extra Ag atom in hydrogenated amorphous silicon carbide (SiC:H) with 42% H, Fermi energy at midgap
functional: HSE06 on r2SCAN geometries
remark: not checked against measurements; the glass is a bond-switching model; no lower charge was tried
most stable charge state: 0.00 e

GaAs (F-43m, No. 216), Cu_Ga at the Ga core of the vacancy-type Frank partial dislocation, b = 1/3⟨111⟩, line direction ⟨110⟩, stacking fault on (111), lowest-energy core structure found, one defect per 16.0 Å of dislocation line
functional: HSE06 on r2SCAN geometries
remark: not checked against measurements
most stable charge state (at the core, Fermi level at mid-gap): 0.00 e
most stable charge state (in the bulk, Fermi level at mid-gap): -2 e
transition level above the bulk valence band (+2/0, at the core): 0.14 eV
transition level above the bulk valence band (0/-2, at the core): 0.84 eV
transition level above the bulk valence band (0/-1, in the bulk): 0.12 eV
transition level above the bulk valence band (-1/-2, in the bulk): 0.49 eV

added Zn atom in a-SiOCN (11% H), Fermi energy at midgap
functional: HSE06 on r2SCAN geometries
remark: not checked against measurements; the glass is a bond-switching model; no lower charge was tried
most stable charge state: 0.00 e

AlAs (F-43m, No. 216), magnesium on the aluminum sublattice at the Al-core 30° Shockley partial dislocation, Burgers vector 1/6⟨112⟩, line along ⟨110⟩, glide plane (111), core structure: glide set, with its core atoms paired along the line, one defect per 16.1 Å of line
functional: HSE06 on r2SCAN geometries
remark: not checked against measurements
most stable charge state (at the core, Fermi level at mid-gap): 1 e
most stable charge state (in the bulk, Fermi level at mid-gap): -1 e

SiC (P63mc, No. 186), nitrogen on the silicon sublattice at a threading edge dislocation with b = 1/3⟨11-20⟩, polytype 4H, 1/3⟨11-20⟩(1-100) slip system, ξ = [0001], minimum-energy core among those found, linear defect density of 1 per 10.1 Å
functional: HSE06 on r2SCAN geometries
remark: not checked against measurements
most stable charge state (at the core, Fermi level at mid-gap): 1 e
most stable charge state (in the bulk, Fermi level at mid-gap): 1 e
transition level above the bulk valence band (+1/0, in the bulk): 1.85 eV
transition level above the bulk valence band (0/-1, in the bulk): 2.12 eV

Rh atom inserted into amorphous TeO2, Fermi energy at midgap
functional: PBEsol on r2SCAN geometries
remark: not checked against measurements; a learned potential made the glass; no lower charge was tried
most stable charge state: -1 e

AlP (F-43m, No. 216), interstitial fluorine at the 30° Shockley partial with an phosphorus core, Burgers vector 1/6⟨112⟩, line along ⟨110⟩, glide plane (111), core structure: glide set, with its core atoms paired along the line, one defect per 15.5 Å of line
functional: HSE06 on r2SCAN geometries
remark: not checked against measurements
most stable charge state (at the core, Fermi level at mid-gap): -1 e
most stable charge state (in the bulk, Fermi level at mid-gap): -1 e
transition level above the bulk valence band (+1/-1, in the bulk): 0.67 eV

La atom inserted into amorphous HfSiO4, Fermi energy at midgap
functional: DD-PBE0 on r2SCAN geometries
remark: not checked against measurements; a learned potential made the glass
most stable charge state: 3 e

Ge (Fd-3m, No. 227), sodium interstitial at the Lomer edge dislocation, Burgers vector 1/2⟨110⟩, line along ⟨110⟩, glide plane (001), core structure: 5/7 ring, one defect per 16.1 Å of line
functional: HSE06 on r2SCAN geometries
remark: not checked against measurements; an electronic state is unsure; the crystal between the cell's cores is strongly sheared
most stable charge state (at the core, Fermi level 12% of the way up the gap): 1 e
most stable charge state (in the bulk, Fermi level 12% of the way up the gap): 1 e

an extra W atom in hydrogenated amorphous silicon, with 10% H, Fermi level at mid-gap
functional: r2SCAN+rVV10 on r2SCAN geometries
remark: not checked against measurements; a learned potential made the glass; no lower charge was tried
most stable charge state: 0.00 e

GaN (P63mc, No. 186), hydrogen on the nitrogen sublattice at a threading edge dislocation with b = 1/3⟨11-20⟩, Burgers vector 1/3⟨11-20⟩, line along [0001], glide plane (1-100), core structure: 8 ring, one defect per 10.4 Å of line
functional: HSE06 on r2SCAN geometries
remark: not checked against measurements
most stable charge state (at the core, Fermi level at mid-gap): 0.00 e
most stable charge state (in the bulk, Fermi level at mid-gap): 2 e
transition level above the bulk valence band (+2/+1, at the core): 1.30 eV
transition level above the bulk valence band (+1/0, at the core): 1.43 eV
transition level above the bulk valence band (0/-1, at the core): 2.50 eV
transition level above the bulk valence band (-1/-2, at the core): 2.59 eV

interstitial Y in a-SiCN:H with 21 at.% H, Fermi energy at midgap
functional: HSE06 on r2SCAN geometries
remark: not checked against measurements; the glass is a bond-switching model; the guest binds to a flaw of the glass in some cells
most stable charge state: 1 e